Computed values

crystal, symmetry, system, theory, remark, result
amorphous Ga-Zn-O with Ga:Zn = 5:1, -, "O atom (neighbours Ga at 1.88 Å (which has 5 O), Zn at 1.91 Å (4 O), Ga at 2.01 Å (5 O)), quenched sample no. 3, free of defects, convolved with a 1 eV broadening function, energies calibrated on the observed peak of ZnO", LAK with a full core hole on r2SCAN geometries, such values missed their lab check; a learned potential made the glass, photon energy at which the O K-edge absorption cross section first reaches 0.25 Mb 531.86 eV; center of gravity of the O K-edge absorption from 528 to 548 eV 538.74 eV; O K-edge NEXAFS peak position (1st of 2) 533.7 eV; energy position of oxygen K-edge XANES peak 2 of 2 539.5 eV
(101) surface of α-cristobalite SiO2 with 4.9 Q³ silanols/nm², -, "band of the C-H stretch of CH bonded to two C and Ru (5 modes per cell) at the reacting site after the step O-H* + RuCpEt(CO)2 → O-Ru(C5H5)(CO)2* + C2H6, A_cell = 1.6 nm²", r2SCAN+rVV10, such values missed their lab check in r2SCAN+rVV10; the product may have lower forms, intensity-weighted band centre (harmonic) 3241 cm^-1; anharmonic frequency (Morse estimate) 3118 cm^-1; vibrational wavenumber in the harmonic approximation with hydrogen exchanged for deuterium 2409 cm^-1
monoclinic HfO2(-111) fluorinated to 18.3 F atoms/nm², -, "N atom (bonded to 3 Si) of intact adsorbed trisilylamine, 0.76 nm⁻² coverage", PBEsol ΔSCF on r2SCAN+rVV10 geometries, "not checked against measurements; the surface is metastable, as it has a lower form; a bond of the surface opens", N 1s binding energy shift relative to N bonded to 3 Si in gas-phase SiH3(NSi2H6) -0.21 eV
HfZrO4, Pc, "Ge on Hf's site, net spin 1 μB at charge +1 and 0 μB at charge 0", r2SCAN, "from an extrapolated curve; such barriers missed their lab check, and real ones can be far lower", Marcus barrier for electron capture in charge state +1 2.50 eV